Crystal, Space group, System, Method, Remark, Result
cubic silicon carbide, "F-43m, No. 216", pure shear stress on the (001) plane in the [100] direction, r2SCAN, -, stiffness of the softest long-wavelength acoustic wave (at 35% shear strain) 7.9 GPa
monoclinic HfO2 (-111) surface after fluorination (18.3 × 10¹⁴ F atoms/cm²), -, "Zr atom (bonded to 3 N and 5 C, and to F of the surface) of intact adsorbed ZrCp(NMe2)3, θ = 0.76 nm⁻²", r2SCAN+rVV10, "the surface is metastable, as it has a lower form; partly dissociated, with a bond stretched by over 18%; a bond of the surface opens", shortest bond length Zr-N 2.02 Å; longest bond length Zr-N 2.46 Å; shortest bond length Zr-C 2.51 Å; longest bond length Zr-C 2.54 Å; bond length Zr-F (to the surface) 2.63 Å; height above the adsorbate-free surface's top heavy atom 2.6 Å
2H-molybdenum disulfide, -, "H at an interstitial site next to a F-on-S substitution, 2H phase, experimental lattice parameters, -1 charge state, Cs symmetry", r2SCAN, -, mean distance from H to 2 Mo neighbours (for the defect's H) 1.841 Å; bond length F-H (at the defect) 1.867 Å; net spin moment 1 μB
amorphous In-Ga-Zn oxide (In:Ga:Zn = 2:3:1), -, "In atom (neighbours O at 2.07, 2.19, 2.24, 2.29, 2.48 and 2.63 Å; H at 1.91 Å; nearest metal Ga at 3.20 Å; 1.91 Å from the defect) at an O vacancy holding one H (charge +1; as H on metal; the missing O was bonded to 3 In and 1 Ga; nearest metals In at 2.3 Å, In at 2.4 Å, Ga at 2.4 Å, In at 2.5 Å and Ga at 2.8 Å)", r2SCAN, "not checked against measurements; a learned potential made the glass; without the cell's charged background, about 0.2 eV higher per unit of positive charge; with the core hole its sign may differ", initial-state In 1s binding-energy shift (relative to its element's mean in the defect-free film) 0.26 eV; initial-state In 1s binding-energy shift (relative to the same atom without the defect) 0.14 eV
GaN(0001) with 0.75 ML OH and 0.25 ML H2O together capping every top Ga atom, -, "C atom (in C6H8N, which has no bond to the surface; bonded to H and 2 C; one of 5 alike) of reacted aniline (turned into C6H8N (with H from the slab, with no bond to the surface)), θ = 0.95 nm⁻²", r2SCAN+rVV10, "the slab has an unscreened polarization field; the surface is metastable, as it has a lower form; other products may be lower", bond length C-H 1.08 Å; bond length C-C 1.39 Å; height above the adsorbate-free surface's top heavy atom 4.4 Å
"amorphous multicomponent oxide with In, Ga and Zn cations in a mole ratio of 2:1:2", -, "Zn atom (with a share of the trapped electrons; neighbours O at 1.89, 2.04 and 2.07 Å; nearest metal In at 2.56 Å; 2.62 Å from the defect) at interstitial H (charge -1; as a hydroxyl; nearest metals Zn at 2.6 Å, Zn at 2.7 Å, In at 2.7 Å, Ga at 3.0 Å and Zn at 3.2 Å)", LAK on r2SCAN geometries, "such values missed their lab check; a learned potential made the glass; it may ionize in a larger cell; metals trap two of the electrons, and in HSE06 such forms are almost never as stable as charge +1; includes a lasting rearrangement of the glass", quadrupole coupling C_Q of ⁶⁷Zn 27.7 MHz; field-gradient asymmetry η 0.54
amorphous In-Ga mixed oxide with a molar In-to-Ga ratio of 1:1, -, "O atom (bonded to 1 In and 2 Ga; 3.28 Å from the defect) at interstitial H (charge -1; as a hydroxyl; nearest metals Ga at 2.3 Å, Ga at 2.6 Å, In at 2.6 Å, In at 2.9 Å and Ga at 3.1 Å)", HSE06 on r2SCAN geometries, "such values missed their lab check; a learned potential made the glass; metals trap two of the electrons, and in HSE06 such forms are almost never as stable as charge +1; includes a lasting rearrangement of the glass", quadrupole coupling C_Q of ¹⁷O 6.74 MHz
atomic Cl on Cl-precovered Rh(211) (5.6 Cl/nm²), -, slab cell with a surface area of 1.07 nm², optB88-vdW//rev-vdW-DF2, the same calculation in rev-vdW-DF2 missed its lab check on clean surfaces, adsorption energy (negative if bound) -2.85 eV; change in adsorption energy from the clean surface (positive if weaker) 0.99 eV
unmodified gold (111), -, "ordered monolayer of the amine C18H39N (R-NH2 → RNH2*, R = octadecyl), grafting density 5.49 molecules/nm², 2 per simulation cell", r2SCAN+rVV10 on rev-vdW-DF2 geometries, this kind of calculation missed its lab check; such changes were mostly too negative; without the herringbone reconstruction; not every molecule is bonded to the surface, change in work function on coating -2.14 eV
polar Pca2₁ Hf0.25Zr0.75O2 containing Sr on 6.25% of cation sites together with compensating O-site vacancies on 3.12% of O sites, -, "zero pressure, single Zr23Hf7Sr2O62 SQS realization, lowest switching path found with all atoms free to move independently, 32 f.u.", r2SCAN+rVV10, -, volume per cation site (at the transition state) 33.86 Å³; calculated band gap (at the transition state) 4.11 eV
"Ba,Mo-codoped polar orthorhombic HfO2 (Pca2₁) with 3.12% Ba and 3.12% Mo on the cation sites", -, "all stresses relaxed to zero, one SQS model Hf30BaMoO64, homogeneous (not domain-wall) switching with polar and spacer layers swapped", r2SCAN+rVV10, not checked against measurements, "switching barrier 60.9 meV per formula unit; energy of the reversed state relative to the start, with the dopants left in place 1.7 meV per formula unit; spontaneous polarization (half the charge switched along c) 52.9 μC/cm²"
the reaction Al(C2H5)(acac)* → Al(acac)* + C2H5* on Al-terminated NiAl(100), -, acac: acetylacetonate, optB88-vdW//rev-vdW-DF2, "the same calculation in rev-vdW-DF2 missed its lab check; the barrier may be far too high, as the top wasn't joined to the reactant; no saddle, as the path falls straight to the products", energy of the proposed path's top above the adsorbed reactant 1.15 eV